IrY₃O (space group #63), (132) facet by r²SCAN+rVV10 → work function 3.05 eV
ordered Hf₀.₅Zr₀.₅Os (space group #225), (100) facet by r2SCAN meta-GGA → work function 3.40 eV
orthorhombic PtSi (space group Pnma), (111) surface by r²SCAN+rVV10 → work function 5.19 eV; vs measured: PtSi (Pnma): work function 5.4 eV (approximate mid-value of reported values)
Pd₂SrSb₂ (space group #129), (103) facet by r²SCAN+rVV10 → work function 3.99 eV
Ni₃TlSe₃ (space group #148), (0001) facet, no spin by r2SCAN meta-GGA → work function 3.13 eV
half-Heusler BiNiMg, (110) facet, no spin by r2SCAN meta-GGA → work function 4.21 eV
RhMn₂Ti₃ (space group #123), (213) facet by r2SCAN meta-GGA → work function 3.80 eV
Zr₃Se (space group #86), (231) facet by r2SCAN meta-GGA → work function 3.53 eV